Calculated properties

r2SCAN meta-GGA predicts that a Si vacancy with 4 N in place of 4 C beside it near the interface of SiO2 on the polar faces of 4H-SiC (in the 4H-SiC, 3.2 Å away from interface 1 with SiO2, Si face (0001)) (remark: one site in one model; shallow levels aren't counted) has a stable charge across the gap of 4H-SiC of 0.00 e.